DFT results

crystal; space group; system; method; remark; total energy with respect to the ferromagnetically initialised solution [meV per Fe atom]
hexagonal FeGe; -; without spin polarization; PBEsol; doubtful: it includes the strain energy of another functional's geometry; 189.7
D019 Fe3Sn; P63/mmc; no spin; PBEsol; doubtful: it includes the strain energy of another functional's geometry; 368.5
FePd; R-3m; spins alternating (10-11) planes; PBE; doubtful: it includes the strain energy of another functional's geometry; 152.9
orthorhombic SnFeGe; #46; ferromagnetic (100) sheets with alternating magnetization; PBE; doubtful: it includes the strain energy of another functional's geometry; 197.9
rhombohedral ScBiFe2O6; #146; ferromagnetic (0001) sheets with alternating magnetization; PBEsol; doubtful; -224.4
cubic Fe; #229; ferromagnetic (001) sheets with alternating magnetization; LDA; doubtful; 246.4